Calculated properties

AM05 predicts that Mn6Zn2BN (space group P4/mmm) has a density of states within about 0.2 eV of the Fermi energy of 0.681 states/eV per atom, a DOS spin polarization near E_F of -33.72 % and a max. atomic spin moment m_s of 2.491 μB.

non-SCC DFTB (tight binding) predicts that low quartz (silica) (-1.5% (0001) biaxial strain, out-of-plane dimension fixed) has an E_strained − E_unstrained of 1.361 meV/atom and an average in-plane stress (tensile positive) of -1.229 GPa.

PBEsol gives monoclinic ZrGeSi2O8 (space group C2, no. 5) an electron effective mass m* of 0.66 m₀.

MS2 gives trigonal ordered NbWS3.5Se0.5 (space group P3m1, no. 156) (uniaxial strain ε = -1.5% along [1-100]) (remark: doubtful) a density of states within about 0.4 eV of the Fermi energy of 0.350 states/eV per atom.

PET-MAD-S 1.6 (machine-learned potential) gives tetragonal InBPAs (space group P-4m2, no. 115) a lowest optical phonon frequency at Γ (imaginary shown as negative) of 51.54 cm⁻¹.

r2SCAN predicts that rhombohedral CdPbSeTe (space group R3m, no. 160) (uniaxial [11-20] strain of +3%, laterally clamped) has a theoretical E_g^dir of 1.173 eV.

r2SCAN predicts that half-Heusler BiNiMg (space group F-43m, no. 216) (at p = 3 GPa) (remark: without LO-TO splitting) has a top zone-centre optical mode of 243 cm⁻¹.

PBE predicts that cubic CoRh (space group Pm-3m, no. 221) (remark: doubtful) has a density of states within about 0.2 eV of the Fermi energy of 1.398 states/eV per atom.

PBE+U predicts that RbTiV2O7 (space group P2/c) has a formation enthalpy of -2.64 eV per atom.

PBE predicts that orthorhombic ordered TaW1.5Mo0.5N3 (space group Amm2, no. 38) (uniaxial strain ε = +3% along [010]) has a distance from nitrogen to the furthest atom in its first coordination sphere of 2.245 angstrom and an average transverse strain of -0.648 %.

PET-OMAD-S (machine-learned potential) predicts that trigonal Cd3Mg3S5Se (space group P3m1, no. 156) has an elastic tensor component C44 of 41.26 GPa.

PET-MAD-S 1.6 (machine-learned potential) predicts that hexagonal Sn3CuAu2 (space group P6_3/mcm, no. 193) has an elastic tensor component C44 of 22.13 GPa.